wurtzite AlN [P63mc], Be on Al's site next to interstitial H, charge -1, spin 1/2, about Cs symmetry, nucleus: Al with 4 N at 1.87 to 1.91 Å, 3.86 Å from the atom with the most spin, mean of 2 alike by DD-PBE0 on HSE06 geometries (remark: this charge is never the stable one; the isotropic part lacks core polarization) → ²⁷Al Fermi contact coupling A_iso 45.2 MHz, ²⁷Al dipolar hyperfine coupling b (A∥ = a_iso + 2b) 3.66 MHz
corundum (aluminum(III) oxide), C substituting for O next to Ge substituting for Al (C_O–Ge_Al), charge +1, spin 1, about C1 symmetry, nucleus: Al with 5 O at 1.82 to 2.04 Å and 1 C at 2.11 Å, 2.11 Å from the atom with the most spin by DFT-HSE06 (remark: the isotropic part lacks core polarization) → ²⁷Al Fermi contact coupling A_iso 16.1 MHz, ²⁷Al dipolar hyperfine coupling b (A∥ = a_iso + 2b) 4.33 MHz